Computed values

With DFT-r2SCAN, we obtain for an N vacancy with added S near the interface of SiO2 on Si3N4 (1.1 Å from interface 1 on the amorphous SiO2 side) (remark: one site in one model; shallow levels aren't counted) an equilibrium trap charge state with EF at Ev of a-Si3N4 of 1 e and a stable charge state with the Fermi level at the conduction band minimum of a-Si3N4 of -1 e.